W (Pm-3n), A15 structure, in tension along [110], other stresses relaxed by r²SCAN (remark: past the first instability in r2SCAN) -> length of the most stretched W–W bond at 17.5% tensile strain 3.239 angstrom, length of the most stretched W–W bond at 20% tensile strain 3.287 angstrom, length of the most stretched W–W bond at 22.5% tensile strain 3.332 angstrom, length of the most stretched W–W bond at 25% tensile strain 3.373 angstrom